Task: estimate the DFT-PBEsol result for Y3Te2Se2 (#12).
Answer: mean density of states in a window of roughly ±0.2 eV centred on E_F 0.273 states/eV per atom, Hill shear modulus 30.01 GPa, Young's modulus (Voigt–Reuss–Hill average) 74.65 GPa, Poisson's ratio (Voigt–Reuss–Hill average) 0.244, polycrystalline longitudinal sound velocity 3.942 km/s and polycrystalline shear wave velocity 2.294 km/s

Q: What does DFT-PBEsol give for intermetallic VFe2Ni3 (#123) (+1.6% (001) biaxial strain)?
A: The mean density of states in a window of roughly ±0.2 eV centred on E_F is 0.803 states/eV per atom, the spin polarization ratio near the Fermi energy is -15.53 %, the largest local spin magnetic moment μ_spin is 2.533 Bohr magnetons and the avg. in-plane stress (+ = tension) is 4.438 GPa.

Q: What does DFT (LDA) give for B2 TiPt (Pm-3m)?
A: The mean density of states in a window of roughly ±0.2 eV centred on E_F is 1.415 states/eV per atom and the mean Fermi velocity ⟨v_F⟩ is 3.949 10⁵ m/s.

Task: estimate the DFT (LDA) result for zirconium chromium nitride (Zr4CrN5) (#166).
Answer: mean density of states in a window of roughly ±0.2 eV centred on E_F 0.325 states/eV per atom, spin polarization ratio near the Fermi energy -14.97 % and largest local spin magnetic moment μ_spin 1.805 Bohr magnetons

Task: estimate the PBEsol+SOC result for iron titanium silicide (FeTi2Si2) (#127) (+1.5% (100) biaxial strain).
Answer: mean density of states in a window of roughly ±0.2 eV centred on E_F 0.676 states/eV per atom, largest local spin magnetic moment μ_spin 0.866 Bohr magnetons and maximum absolute site-resolved orbital moment m_orb 0.014 Bohr magnetons

Q: What does LDA (VWN) give for C11b MoGe2 (+0.8% strain applied along the [110] axis)?
A: The mean density of states in a window of roughly ±0.2 eV centred on E_F is 0.244 states/eV per atom and the mean Fermi velocity ⟨v_F⟩ is 3.831 10⁵ m/s.

Task: estimate the hybrid DFT (HSE06) result for titanium palladium germanide (TiPdGe) (#187).
Answer: mean density of states in a window of roughly ±0.2 eV centred on E_F 0.251 states/eV per atom and mean Fermi velocity ⟨v_F⟩ 6.237 10⁵ m/s

Q: What does mBEEF give for intermetallic PtCu3Al6 (#156)?
A: The mean density of states in a window of roughly ±0.2 eV centred on E_F is 0.278 states/eV per atom.